Calculated properties

Compound	Space group	Case	Theory	Remark	Result
Pca2_1 HfO₂:Sr with 3.12% Sr on the cation sublattice and 1.56% compensating plus 3.12% uncompensated V_O on the O sublattice	-	stress-free, Hf₃₁SrO₆₁ SQS supercell, one configuration	r2SCAN+rVV10	-	density 10.307 g/cc; effective polar optical phonon frequency 308 cm-1
OOH* on C₂H₅-precovered Ru(0001), 5.9 C₂H₅ nm⁻²	-	surface cell area 1.02 nm²	rev-vdW-DF2	an adsorbed state may be short-lived	nearest-neighbour O_ads–Ru_surf distance 1.96 Å; adsorbate O–O bond length 1.52 Å; oxygen–hydrogen bond length in the adsorbate 0.98 Å
beta-Ga₂O₃	-	pair made of a sulfur substitutional on oxygen and a sulfur substitutional on oxygen, charge +2, on the O site with 3 Ga at 1.84 to 1.94 Å, atom: Ga with 3 O at 1.80 to 1.83 Å and 1 S at 2.27 Å, 2.3 Å from the defect	r2SCAN ΔSCF	such values missed their lab check, which had only other elements	Ga 2p core-level shift relative to the same site in the perfect crystal 0.97 eV; Ga 2p core-level binding energy shift relative to the average over Ga sites in the perfect crystal 1.01 eV; initial-state contribution to the Ga 2p core-level shift relative to the same site in the perfect crystal 1.23 eV; final-state contribution to the Ga 2p core-level shift relative to the same site in the perfect crystal -0.26 eV
cubic BP	-	palladium substitutional on boron, μ_i = μ_i(pure element) for every species	HSE06	a hybrid suits this metal reservoir poorly; not checked against measurements	formation energy (E_F = E_g/2) 3.80 eV; energetically most favorable charge state, Fermi level halfway between VBM and CBM 0.00 e; formation energy (charge +2, Fermi level at VBM) 3.06 eV; formation energy (charge +1, Fermi level at VBM) 3.07 eV; formation energy (charge 0, Fermi level at VBM) 3.80 eV; formation energy (charge -1, Fermi level at VBM) 5.21 eV
RuAl	#221	free-standing (110) nanofilm (thickness 0.63 nm), thickness: 3 atomic layers, top-side adsorbate: ordered F at 7.9 atoms/nm², temperature: 300 K, transport direction: [001], partitioning: atomic-sphere projection	r²SCAN	-	G_ads/G_total (ballistic, adsorbed F) 0.9 %
pristine Cu(111)	-	C atom (bonded to 3 H and Si) of intact adsorbed SiMe(NMe2)3, surface concentration Γ = 1.14 nm⁻²	r2SCAN ΔSCF on r2SCAN+rVV10 geometries	not checked against measurements	initial-state part of the C 1s shift (relative to C bonded to 3 H and Si in gaseous SiMe(NMe2)3, after adding the adsorbate-free surface's work function) 2.01 eV
near-interfacial V_O defect with one S atom added, a-HfO₂ on a-In₂O₃	-	d_int = 6.5 Å (in a-In₂O₃, from interface #1)	r²SCAN	one site in one model; shallow levels aren't counted	charge state stable throughout the band gap of amorphous In₂O₃ 0.00 e
Si₀.₅Ge₀.₅(100)-(2×1):F (one F per dimer atom)	-	etch step (*GeF)(*Si)2SiF + HF(g) → (*Si)2SiF2 + *GeHF (HF breaking the Si-Ge dimer bond), reacting Si initially bonded to F (1.60 Å), Si (2.35 Å), Si (2.36 Å) and Ge (2.47 Å), breaking the 2.47 Å bond, cell area 1.22 nm²	rev-vdW-DF2//r2SCAN+rVV10	not checked against measurements; one random arrangement of the alloy	E_ads of the reactant (negative if bound) -0.51 eV
amorphous Ga-Zn-O with Ga:Zn = 5:1	-	O atom (bonded to 2 Ga and 2 Zn; 3.82 Å from the defect) at interstitial H (charge +1; as a hydroxyl; nearest metals Ga at 2.3 Å, Zn at 2.3 Å, Ga at 2.7 Å, Ga at 3.0 Å and Ga at 3.6 Å)	LAK on r2SCAN geometries	such values missed their lab check; a learned potential made the glass	C_Q(¹⁷O) 3.21 MHz
amorphous 1:2:1 indium-gallium-zinc oxide	-	Ga atom (bonded to 4 O at 1.82 to 1.88 Å), defect-free, melt-quenched sample 6	r2SCAN with semicore states	such values missed their lab check; a learned potential made the glass	C_Q(⁷¹Ga) 15.4 MHz
the reaction SiClI2* → SiClI* + I* on Si-terminated C49-TiSi2(021) (axes a < c < b)	-	-	harmonic transition-state theory on rev-vdW-DF2	this method missed its lab check on barriers; the surface itself rearranges; further bonds break past the saddle	log10 of the reverse rate constant in s⁻¹ at 300 °C, per site at unit coverages 6.0
product complex of the gas-phase protolysis Ir(acac)(CO)2 + (CH3)3CNH2 → Ir((CH3)3CNH)(CO)2 + Hacac	-	singlet; Hacac: acetylacetone (enol), acac: acetylacetonate	ωB97M-V//ωB97X-D3(BJ)	not checked against measurements	enthalpy at 298 K with respect to the infinitely separated reactants 91.5 kJ mol⁻¹
α-cristobalite SiO₂(101) slab with 4.9 single Si–OH groups per square nanometer of surface	-	reaction In-O-H* + TiCl4 → In-O-TiCl3* + HCl (next cycle's ligand exchange; following O-H* + InMe3 → O-InMe2* + CH4 and then O-InMe2* + H2O → O-InMe(OH)* + CH4 and then O-InMe(OH)* + H2O → O-In(OH)2* + CH4; the grafted In is bonded to one O and one OH of the surface), 1.63 nm² supercell	transition-state theory on rev-vdW-DF2//r2SCAN+rVV10	r2SCAN+rVV10 missed its lab check on barriers; a lower path may exist; other bonds change too; the starting surface has a lower form	log10 of the pseudo-first-order rate constant (s⁻¹) for reaction of a free site with the gas at 1 Torr and 300 °C 4.3; log10 of the pseudo-first-order rate constant (s⁻¹) for reaction of a free site with the gas at 1 Torr and 400 °C 3.8; base-10 logarithm of the forward reaction rate constant (s⁻¹) from the adsorbed complex at 100 °C 1.8; base-10 logarithm of the forward reaction rate constant (s⁻¹) from the adsorbed complex at 200 °C 4.2; base-10 logarithm of the forward reaction rate constant (s⁻¹) from the adsorbed complex at 300 °C 5.8; base-10 logarithm of the forward reaction rate constant (s⁻¹) from the adsorbed complex at 400 °C 6.9
a shorted capacitor of wurtzite Al0.75Y0.25N (0001) between C-ended TaC(111) electrodes	-	8 cation planes thick, ordered alloy with zigzag chains of the rarer cation, rock-salt TaC strained to fit the film, abrupt single-domain model, at the interface that the polarization points toward	r2SCAN+rVV10	not checked against measurements; the electrode is strained by up to 6.2%	Y(film)–Ta(electrode) contacts per unit interface area 8.1 per nm²; minimum d(Y–Ta) across the interface (film Y, electrode Ta) 3.57 Å; mean contact distance d(Y_film–Ta_electrode) 3.66 Å
hydroxylated (001) face of monoclinic-phase ZrO₂ with bridge-bonded OH at an areal density of 7.5 nm⁻²	-	band of the O-H stretch of hydrogen-bonded OH bonded to two Zr (one mode per cell) at the reacting site after the step O-H* + HfCl4 → O-HfCl3* + HCl, cell area 1.1 nm²	r2SCAN+rVV10	not checked against measurements; the product may have lower forms	integrated IR absorption intensity per cell, polarised along the surface normal 2.1 km/mol
Bi/W(211) (single adatom)	-	-	transition-state theory on r2SCAN+rVV10 with PBEsol's prefactor	this method missed its lab check on barriers; the program warned about an electronic state; the slab's magnetism may be an artefact	single-path hopping rate in the second most favourable direction at 25 °C 4.5e-11 s⁻¹; single-path hopping rate in the second most favourable direction at 100 °C 1.4e-06 s⁻¹; single-path hopping rate in the second most favourable direction at 250 °C 0.20 s⁻¹; single-path hopping rate in the second most favourable direction at 400 °C 140 s⁻¹